DFT results

vanadium sulfide (VS2), two-dimensional (2D) nanosheet, +1.5% uniaxial strain in its plane, at right angles to a shortest lattice vector | RPBE | calculated energy gap 0.00 eV